Simulation summary

At the transition-state theory on r²SCAN+rVV10 level, the reaction O-H* + MoOF4 → O-MoF4(OH)* on hydroxylated monoclinic ZrO2(-111) with 4.5 bridging OH nm⁻² (1.33 nm² cell, gas at 10 Pa) (remark: this method missed its lab check on sticking probabilities; includes a rearrangement of the surface; other bonds change too; with estimated vibrations) shows a log₁₀ of the Arrhenius prefactor for the surface reaction starting from the adsorbed state, in s⁻¹, at 250 °C of 12.9 and a log10 of the surface reaction rate constant relative to the adsorbed state, k in s⁻¹, T = 250 °C of -1.1.
At the r²SCAN level, copper (Cu) [No. 225] (in shear on (111) along [-1-12], other stresses relaxed) shows a strain along the plane normal under 1.4% shear of 0.0 %, a strain along the plane normal under 3.5% shear of 0.1 %, a strain along the plane normal under 7% shear of 0.3 % and a strain along the plane normal under 10.5% shear of 0.8 %.
According to r²SCAN, the N_O defect in amorphous InGaZnO4 (at an O site originally bonded to Ga at 1.85 Å, Zn at 2.05 Å, In at 2.16 Å, In at 2.55 Å) (remark: a learned potential made the glass; not checked against measurements, and a related check on crystals missed; the RPA puts such levels lower in energy; one site in one model) has a charge-state transition level (+1/-1) under the CBM of 0.66 eV.
According to r²SCAN, an O atom (bonded to 3 Zn; to 1 In and 3 Zn without the defect; 3.11 Å from the defect) at interstitial H (charge -1; as a hydroxyl; nearest metals Zn at 2.7 Å, In at 2.7 Å, In at 2.8 Å, Zn at 2.8 Å and In at 3.0 Å) in indium zinc oxide (amorphous, 1 In per 1 Zn) (remark: not checked against measurements; a learned potential made the glass; it may ionize in a larger cell; metals trap two of the electrons, and in HSE06 such forms are almost never as stable as charge +1; includes a lasting rearrangement of the glass; without the cell's charged background, about 0.2 eV higher per unit of positive charge; with the core hole its sign may differ) has an initial-state O 1s binding energy relative to the average for oxygen in the defect-free film of -0.14 eV and an initial-state contribution to the O 1s binding energy shift, referenced to the same atom with no defect present of -0.21 eV.
At the r²SCAN+rVV10 level, a surface O atom (bonded to 2 H and Al; donating an H bond to Cl; 0.2 Å below the adsorbate-free surface's top heavy atom) beside reacted SiMe3Cl (split into C3H9Si (on O) and Cl (with no bond to the surface)) on amorphous Al2O3 with 7.2 OH groups/nm² (coverage 0.90 per nm²) (remark: one small patch, and a learned potential made the glass; the surface is metastable, as it has a lower form; other products may be lower) shows a d_min(O–H) of 0.97 Å, a max. O-H bond distance of 1.02 Å, an internuclear distance of the oxygen-aluminum bond of 1.89 Å and a H···Cl distance of the donated hydrogen bond of 1.87 Å.
According to PBEsol ΔSCF on r²SCAN geometries, the V_N–B_Si complex in beta-trisilicon tetranitride [No. 176] (charge +2, on the N site with 3 Si at 1.73 Å, atom: B with 3 N at 1.47 to 1.50 Å, part of the defect) (remark: such values missed their lab check, which had only other elements) has a ΔEB(B 1s) relative to B_Si (q = -1) of 1.21 eV.
According to r²SCAN+rVV10 on rev-vdW-DF2 geometries, an ordered monolayer of the thiol C18H38S (R-SH → RS* + H*, R = octadecyl, H* on a surface anion) on bare rutile SnO2(110) (4.66 molecules per nm², 2 per cell) (remark: not checked against measurements; sensitive to the slab's thickness; the slab's gap closes, so charge may pass between its sides) has an energy of reaction per attached molecule starting from the unfunctionalised substrate and the gas (negative if downhill) of -2.89 eV.
At the binary-encounter-Bethe (BEB) theory on Hartree-Fock orbitals with an ωB97M-V threshold level, gaseous nPrCHO (name: butanal) (remark: not checked against measurements) shows an incident electron energy at maximum ionization cross section of 82 eV.
At the a collision-limit estimate on PBE0-D3(BJ) level, the gas-phase reaction [BH2(NEtMe)]2 → 2 BH2(NEtMe) (remark: not checked against measurements) shows a log10 of an upper bound on the high-pressure rate constant in s⁻¹ at 200 °C of 11.5.
At the ωB97M-V/SMD//B3LYP-D4 level, the aqueous cleavage of the Si-Si bond of Si(AsH2)(SiH3)(OH)-SiH3 (a cluster model of silicon with arsenic) by HF (3 further explicit waters, etchant at 1 mol/L, associative path) (remark: this method missed its lab check) shows a maximum Gibbs energy rise from the reactants or any minimum to a later transition state at 25 °C of 94.4 kJ mol⁻¹, a log10 of the reaction rate per bond in 1/s from the Eyring equation at 25 °C with 1 M etchant of -3.7 and a dilute-limit log k at 25 °C (k = second-order Eyring rate constant per bond in M⁻¹ s⁻¹) of -3.7.
At the r²SCAN-D4/SMD//B3LYP-D4 level, the aqueous cleavage of the B-O bond of B(OH)2-OSi(OH)3 (a cluster model of borosilicate glass) by NH2OH (by its O) (3 further explicit waters, etchant at 1 mol/L, associative path) (remark: this method missed its lab check) shows a relative free energy of the product complex (PC) at 25 °C, with the sum of the isolated reactants set to zero of 1.4 kJ mol⁻¹.
According to r²SCAN with HSE06 band edges + a polaron self-interaction correction, the Ca_Y defect in cubic yttrium sesquioxide (on the 8a site with 6 O neighbours at a mean 2.28 Å) (remark: this method missed its lab check on levels) has an E_ZPL (electron capture, initial charge 0) of 4.65 eV, a relaxation energy for electron capture in charge state 0 of 1.04 eV, a mean energy of the phonons coupled to electron capture by a center of charge 0 of 49 meV, a lower limit of the Huang-Rhys parameter for electron capture at q = 0 of 21.3, a classical electron capture barrier for charge state 0 of 3.11 eV and a PL FWHM (300 K, electron capture, initial charge 0) of 0.62 eV.